DFT results

binary-encounter-Bethe (BEB) theory on Hartree-Fock orbitals with an ωB97M-V threshold predicts that gaseous Sn(iPr)(NMe2)2 (name: bis(dimethylamido)(isopropyl)tin) (remark: not checked against measurements) has a maximum total electron ionization cross section σ_max of 27.7 Å² and an incident electron energy at maximum ionization cross section of 72 eV. binary-encounter-Bethe (BEB) theory on Hartree-Fock orbitals with an ωB97M-V threshold gives gaseous CoMe (name: methylcobalt) (remark: not checked against measurements; Hartree-Fock's electronic state may differ from DFT's) a maximum total electron ionization cross section σ_max of 6.40 Å² and an incident electron energy at maximum ionization cross section of 70 eV. binary-encounter-Bethe (BEB) theory on Hartree-Fock orbitals with an ωB97M-V threshold predicts that gaseous Si(NMe2)3(NEtMe) (name: tris(dimethylamino)(ethylmethylamino)silane) (remark: not checked against measurements) has a maximum total electron ionization cross section σ_max of 36.0 Å² and an incident electron energy at maximum ionization cross section of 76 eV. binary-encounter-Bethe (BEB) theory on Hartree-Fock orbitals with an ωB97M-V threshold gives gaseous Si(iBu)F3 (name: trifluoro(isobutyl)silane) (remark: not checked against measurements) a maximum total electron ionization cross section σ_max of 14.6 Å² and an incident electron energy at maximum ionization cross section of 90 eV. binary-encounter-Bethe (BEB) theory on Hartree-Fock orbitals with an ωB97M-V threshold gives gaseous SiMe (name: methylsilicon) (remark: not checked against measurements) a maximum total electron ionization cross section σ_max of 7.42 Å² and an incident electron energy at maximum ionization cross section of 56 eV. binary-encounter-Bethe (BEB) theory on Hartree-Fock orbitals with an ωB97M-V threshold predicts that gaseous SnClI (name: chloroiodotin) (remark: not checked against measurements) has a maximum total electron ionization cross section σ_max of 12.6 Å² and an incident electron energy at maximum ionization cross section of 56 eV. binary-encounter-Bethe (BEB) theory on Hartree-Fock orbitals with an ωB97M-V threshold predicts that gaseous WO2(OH)(OtBu) (name: (tert-butoxo)(hydroxo)dioxotungsten) (remark: not checked against measurements; Hartree-Fock's electronic state may differ from DFT's) has a maximum total electron ionization cross section σ_max of 19.0 Å² and an incident electron energy at maximum ionization cross section of 88 eV. binary-encounter-Bethe (BEB) theory on Hartree-Fock orbitals with an ωB97M-V threshold gives gaseous RhCp(CO)(N2) (name: carbonyl(cyclopentadienyl)(dinitrogen)rhodium) (remark: not checked against measurements; Hartree-Fock's electronic state may differ from DFT's) a maximum total electron ionization cross section σ_max of 21.0 Å² and an incident electron energy at maximum ionization cross section of 82 eV.